| compound | space group | case | theory | remark | result |
|---|---|---|---|---|---|
| short-circuited Ru(0001)/HfO$_{2}$(111)/Ru(0001) capacitor with a polar Pca2_1 film | - | 6 cation planes thick, hcp Ru strained to fit the film, abrupt single-domain model, polarization counted from cubic fluorite, with 1/2 O added and 1/2 H added for each outermost cation at its top interface | RPBE on r2SCAN+rVV10 geometries | not checked against measurements | Δ[(φ$_{n}$,top + φ$_{n}$,bottom)/2] between polarization states (up − down) -0.16 eV; energy difference between polarization states (up minus down) -0.05 J/m^2 |
| CdS | F$\bar{4}$3m | tensile axis ∥ [100], all other σ$_{ij}$ = 0 | DFT-r2SCAN | - | volumetric strain at a tensile strain of 15% 1.9 %; volumetric strain at a tensile strain of 17.5% 2.3 %; volumetric strain at a tensile strain of 20% 2.8 %; volumetric strain at a tensile strain of 22.5% 3.4 % |
| alpha-Al$_{2}$O$_{3}$ | - | C$_{\mathrm{Al}}$-Ge$_{\mathrm{Al}}$, charge -1, spin 1/2, about C3 symmetry, nucleus: Al with 6 O at 1.84 to 1.98 Å, 3.1 Å from the atom with the most spin, mean of 3 alike | r2SCAN on HSE06 geometries | this charge is never the stable one | ²⁷Al C$_{Q}$ 3.82 MHz; ∫(ρ↑ − ρ↓) dV over the atom's Voronoi cell 0.002 electrons |
| NH$_{3}$-facilitated water attack on cluster-modeled Ta$_{2}$O$_{5}$ (TaO(OH)$_{2}$-OTaO(OH)$_{2}$) with Ta-O bond rupture in an aqueous medium | - | 3 more waters included explicitly, 1 mol dm⁻³ etchant, proceeds by hydrolysis | LC-ωPBE-D3(BJ)/SMD//B3LYP-D4 | this method missed its lab check; includes the metal's uptake of water; the metal may hold too few waters; forms with a further bridge, which can be much lower, were left out | reactant-complex free energy at 25 °C, referenced to the free reactants -124.9 kJ/mol; G$_{rel}$ of the product complex (25 °C, reference: infinitely separated reactants) -64.0 kJ/mol |
| wurtzite ZnS with Ca on 25% of the cation sites | - | stress-free, one quasi-random Zn36Ca12S48 cell, uniform polarization reversal through the layered hexagonal structure | r2SCAN+rVV10 | - | average anion displacement relative to the cations 1.431 Å; effective charge of an anion over its travel -2.00 e |
| amorphous In-Ga mixed oxide with a molar In-to-Ga ratio of 1:1 | - | In atom (neighbours O at 2.08, 2.08, 2.10, 2.14 and 2.28 Å; nearest metal In at 3.03 Å; 2.28 Å from the defect) at an O vacancy (charge +2; the missing O was bonded to 1 In and 2 Ga; nearest metals Ga at 2.1 Å, In at 2.3 Å, Ga at 2.4 Å, Ga at 3.0 Å and In at 3.5 Å) | DFT-r2SCAN | such values missed their lab check, which had only other elements; a learned potential made the glass | ¹¹⁵In NMR quadrupolar coupling parameter C_Q 295 MHz; η$_{Q}$ 0.35 |
| ordered Mg$_{0.75}$Cd$_{0.25}$Te | P$\bar{4}$3m | Sb$_{\mathrm{Cd}}$ center, ordered phase of the alloy, optimal growth conditions for incorporation, chemical potentials of 0 eV (Sb) and -0.81 eV (Cd) relative to their elemental references | r2SCAN+rVV10 with HSE06 band edges | not checked against measurements | energy of formation for net charge +2 with the electron chemical potential at the VBM -0.24 eV; energy of formation for net charge +1 with the electron chemical potential at the VBM -0.02 eV; energy of formation for net charge 0 with the electron chemical potential at the VBM 1.67 eV; energy of formation for net charge -1 with the electron chemical potential at the VBM 3.88 eV; energy of formation for net charge -2 with the electron chemical potential at the VBM 6.79 eV; energy of formation for net charge -3 with the electron chemical potential at the VBM 9.99 eV |
| reaction Al(CH3CH(CH2)CH3)2(iPr-amd)* → Al(CH3CH(CH2)CH3)(iPr-amd)* + CH3CH(CH2)CH3* on Al/Cu-terminated θ-CuAl2(101) | - | iPr-amd: N,N'-diisopropylacetamidinate | optB88-vdW//rev-vdW-DF2 | this method puts whole depositions too far uphill | reaction energy relative to isolated adsorbed species, without coadsorbate interactions -0.52 eV |